Computed values

optB88-vdW predicts that MoVN₂ (space group R3̄m) (remark: doubtful: it includes the strain energy of another functional's geometry) has an E_f of -0.92 eV atom⁻¹.
DFT (LDA) gives W4GaTe8 (space group F-43m) (remark: doubtful: it includes the strain energy of another functional's geometry) an E_f of -0.06 eV atom⁻¹.
revPBE gives In6AlSb5As2 (space group R3m) an E_f of -0.19 eV atom⁻¹.
PET-OMat-S (machine-learned potential) gives AgTa (space group Cmmm) an E_f of 0.34 eV atom⁻¹.
MACE-MPA-0 (machine-learned potential) predicts that wurtzite SiC (wurtzite input cell) has an E_f of -0.27 eV atom⁻¹. In experiments on SiC (phase not stated), the formation enthalpy is -65.3 kJ/mol (298 K).
DFT-PBEsol predicts that SmPtNiSi2 (space group I4mm) has an E_f of -0.85 eV atom⁻¹.
PBE+U predicts that SrFe2Si2O8 (space group P-3) has an E_f of -2.72 eV atom⁻¹.
DFT-PBEsol predicts that TiSiC₂ (space group P6₃mc) has an E_f of -0.10 eV atom⁻¹.
RPBE gives SnZn₂Cd (space group F4̄3m) an E_f of 0.21 eV atom⁻¹.
PET-OMat-S (machine-learned potential) predicts that Mn₃Pt₃Fe₂ (space group P4̄m2) (remark: not the ground state) has an E_f of -0.15 eV atom⁻¹.
DFT-PBEsol gives AlIn₂Cu₃O₆ (space group P3̄m1) an E_f of -1.42 eV atom⁻¹.
PET-OMAD-S (machine-learned potential) predicts that MgCu2S2Se (space group P3m1) has an E_f of -0.46 eV atom⁻¹.